Calculated properties

Ag3MnS8Sc3 (space group R-3m) by r2SCAN meta-GGA → bulk modulus B_0 69 GPa
Cr2HfO9Sr3 (space group C2) by r2SCAN+U → hydrostatic pressure coefficient of the energy gap -0.5 meV/GPa, theoretical V(dE_g/dV) 0.08 eV, theoretical V(∂E_g^dir/∂V) 0.03 eV, fractional change in magnetic moment per fractional change in volume 0.50, K 178 GPa
Pt2SiSnTi2 (space group Pm) by r2SCAN meta-GGA → Sn 5p orbital occupancy per atom 3.1, Sn 5p-band center vs. VBM (occupied states) -2.90 eV, Si 3p orbital occupancy per atom 3.1, Si 3p-band center vs. VBM (occupied states) -3.07 eV
hexagonal BaAl2O4 (space group P63) by r2SCAN meta-GGA → Ba 5p orbital occupancy per atom 5.9, Ba 5p-band center vs. VBM (occupied states) -10.31 eV, Al 3p orbital occupancy per atom 0.7, Al 3p-band center vs. VBM (occupied states) -2.81 eV, O 2p orbital occupancy per atom 5.3, O 2p-band center vs. VBM (occupied states) -1.78 eV